Computed values

Calculations on Ba5PtGa5 (P-6m2) with r²SCAN yield a calculated bandgap energy of 0.0 eV.
Calculations on LaMgCo₄ (F4̄3m) with GGA-PBE yield an average volume per atom of 15 Å³/atom.
With r2SCAN+U, we obtain for K₃TiF₆ (P2₁/c) an E_form of -3.4 eV/atom.
With r2SCAN+rVV10, we obtain for Be₂As₂O₇ (Pm) a ρ_calc of 3.67 g/cm3 and a cohesion energy of 4.81 eV/atom.
With r²SCAN, we obtain for Gd₈Mg₅Ni₄ (P2/m) a magnetic moment per atom of 0.0 μB per atom.
With GW (G₀W₀@r2SCAN), we obtain for ordered Sn₀.₅Ge₀.₅S (Cm) a calculated bandgap energy of 1.7 eV.
Calculations on TlFeTe2 (C2/m) with r2SCAN linear response yield a linear-response Curie–Weiss temperature ΘCW of -1922 K.
Calculations on ordered Cs₀.₂Rb₀.₈F (C2/m) with G₀W₀@r2SCAN (with r2SCAN's spin-orbit coupling added) yield a calculated minimum direct band gap (G0W0+SOC) of 9.67 eV and a calculated minimum direct gap minus fundamental gap from G0W0 with spin-orbit coupling of 0.19 eV.